Formula, System, Theory, Remark, Result
amorphous GaZnO_x (Ga/Zn = 1/5), "Zn atom (bonded to 4 O at 1.93 to 1.99 Å) (the lower in coupling of 2 such), defect-free, quenched sample 4", HSE06 on r2SCAN geometries, such values missed their lab check; a learned potential made the glass, ⁶⁷Zn quadrupole coupling constant (C_Q) 14.4 MHz
amorphous oxide with a metal composition of In:Ga:Zn = 1:3:6, "Zn atom (bonded to 4 O; 3.99 Å from the defect) at interstitial H (charge +1; as a hydroxyl; nearest metals Ga at 2.4 Å, Ga at 2.5 Å, Zn at 2.6 Å, Zn at 2.7 Å and Ga at 2.9 Å)", HSE06 on r2SCAN geometries, such values missed their lab check; a learned potential made the glass, ⁶⁷Zn quadrupole coupling constant (C_Q) -23.5 MHz
amorphous InZnO_x (In/Zn = 1/5), "Zn atom (bonded to 4 O; to 5 O without the defect; 2.38 Å from the defect) at an O vacancy holding one H (charge +1; as H on metal; the missing O was bonded to 1 In and 3 Zn; nearest metals Zn at 2.1 Å, Zn at 2.2 Å, Zn at 2.4 Å, In at 2.4 Å and Zn at 3.1 Å)", LAK on r2SCAN geometries, such values missed their lab check; a learned potential made the glass, ⁶⁷Zn quadrupole coupling constant (C_Q) 35.1 MHz
amorphous oxide with a metal composition of In:Ga:Zn = 1:2:1, "Zn atom (bonded to 4 O at 1.93 to 1.98 Å) (the higher in coupling of 2 such), defect-free, quenched sample 7", HSE06 on r2SCAN geometries, such values missed their lab check; a learned potential made the glass, ⁶⁷Zn quadrupole coupling constant (C_Q) 10.5 MHz
amorphous InZnO_x (In/Zn = 1/3), "Zn atom (bonded to 4 O; 3.10 Å from the defect) at interstitial H (charge -1; as H on metal; nearest metals Zn at 1.6 Å, In at 1.9 Å, Zn at 2.4 Å, Zn at 3.1 Å and Zn at 3.4 Å)", LAK on r2SCAN geometries, "such values missed their lab check; a learned potential made the glass; usually not the lowest form at this charge; the sign means little, as η is near 1", ⁶⁷Zn quadrupole coupling constant (C_Q) -12.6 MHz
amorphous Ga-Zn oxide (Ga:Zn = 1:1), "Zn atom (bonded to 4 O; 3.89 Å from the defect) at interstitial H (charge +1; as a hydroxyl; nearest metals Ga at 2.4 Å, Zn at 2.7 Å, Ga at 2.8 Å, Zn at 2.8 Å and Ga at 3.4 Å)", LAK on r2SCAN geometries, "such values missed their lab check; a learned potential made the glass; the sign means little, as η is near 1", ⁶⁷Zn quadrupole coupling constant (C_Q) -23.1 MHz
amorphous GaZnO_x (Ga/Zn = 1/2), "Zn atom (bonded to 4 O at 1.92 to 2.00 Å), defect-free, quenched sample 5", HSE06 on r2SCAN geometries, such values missed their lab check; a learned potential made the glass, ⁶⁷Zn quadrupole coupling constant (C_Q) -14.4 MHz
amorphous InZnO_x (In/Zn = 1/1), "Zn atom (bonded to 4 O; 3.82 Å from the defect) at an O vacancy with one H 2.3 Å away (charge -1; as H on metal; the missing O was bonded to 1 In and 3 Zn; the metals nearest to the vacant site are In at 1.9 Å, Zn at 2.0 Å, Zn at 2.2 Å, Zn at 2.2 Å and In at 3.0 Å)", LAK on r2SCAN geometries, "such values missed their lab check; a learned potential made the glass; it may ionize in a larger cell; metals trap two of the electrons, and in HSE06 such forms are almost never as stable as charge +1", ⁶⁷Zn quadrupole coupling constant (C_Q) -31.4 MHz
amorphous InZnO_x (In/Zn = 1/2), "Zn atom (bonded to 4 O at 1.90 to 2.03 Å), defect-free, quenched sample 6", HSE06 on r2SCAN geometries, such values missed their lab check; a learned potential made the glass, ⁶⁷Zn quadrupole coupling constant (C_Q) 20.2 MHz
amorphous oxide with a metal composition of In:Ga:Zn = 2:1:3, "Zn atom (bonded to 4 O at 1.94 to 1.97 Å), defect-free, quenched sample 6", r²SCAN, such values missed their lab check; a learned potential made the glass, ⁶⁷Zn quadrupole coupling constant (C_Q) 17.7 MHz; electric field gradient asymmetry parameter 0.72
amorphous InGaZnO4 of low density (5.24 g/cm³), "Zn atom (bonded to 3 O and 1 H; to 4 O without the defect; 1.69 Å from the defect) at an O vacancy with one H 2.4 Å away (charge -1; as H on metal; the missing O was bonded to 1 Ga and 2 Zn; the metals nearest to the vacant site are Zn at 1.5 Å, Ga at 1.6 Å, Zn at 1.6 Å, Zn at 3.5 Å and Ga at 3.6 Å)", LAK on r2SCAN geometries, "such values missed their lab check; a learned potential made the glass; metals trap two of the electrons, and in HSE06 such forms are almost never as stable as charge +1", ⁶⁷Zn quadrupole coupling constant (C_Q) -16.6 MHz
amorphous InZnO_x (In/Zn = 2/1), "Zn atom (bonded to 4 O; 3.16 Å from the defect) at interstitial H (charge -1; as H on metal; nearest metals In at 1.9 Å, In at 2.0 Å, Zn at 2.9 Å, In at 3.1 Å and In at 3.1 Å)", LAK on r2SCAN geometries, such values missed their lab check; a learned potential made the glass; usually not the lowest form at this charge, ⁶⁷Zn quadrupole coupling constant (C_Q) 28.2 MHz